{"compound": "cubic BaF2", "space_group": "Fm-3m", "method": "MS2", "isotropic shear modulus [GPa]": 25.3, "isotropic Young's modulus [GPa]": 66.6, "isotropic Poisson's ratio": 0.313, "elastic constant C11 [GPa]": 92.5, "elastic constant C12 [GPa]": 42.7, "elastic constant C13 [GPa]": 42.7, "experimental value": "shear modulus 25.5 GPa (fluorite, 298 K, Hill average, pulse superposition), Young's modulus 65 GPa, Poisson's ratio 0.31 (cubic, polycrystal, 293 K), C11 90.7 GPa (293 K), C12 41 GPa (frankdicksonite, single crystal, 298 K)"}
{"compound": "rock-salt LaTe", "space_group": "Fm-3m", "method": "r2SCANh", "isotropic shear modulus [GPa]": 23.3, "isotropic Young's modulus [GPa]": 61.8, "isotropic Poisson's ratio": 0.329, "elastic constant C11 [GPa]": 150, "elastic constant C12 [GPa]": 15.5, "elastic constant C13 [GPa]": 15.5}